LAK gives CdHf [P4/nmm, #129] (cell parameters taken from TiCd) an electronic density of states near the Fermi level (within about 0.2 eV) of 0.359 states/eV per atom and a mean carrier speed at the Fermi energy of 6.158 10⁵ m/s.
DFT (PBE) predicts that Zr2Sn3Al3 [P-4m2] has an electronic density of states near the Fermi level (within about 0.2 eV) of 0.529 states/eV per atom.